| formula | system | functional | remark | log10 kr (reverse reaction, kr in s⁻¹) at 250 °C | lg of the reactive collision probability at the surface at 250 °C |
|---|---|---|---|---|---|
| bare Ru(0001) | reaction C6H18NSi2* + H2 → SiMe3(NHSiMe3) + H* at a full inhibitor layer of hexamethyldisilazane (bound by SiMe3(NHSiMe3) → Si2C6H18N* + ½ H2; 1.9 per nm²), 1.57 nm² cell, gas at 10 Pa | transition-state theory on r²SCAN+rVV10 | this method missed its lab check on layers' densities and losses; a barrierless path may exist; a higher saddle may lie on the way | 7.6 | -3.3 |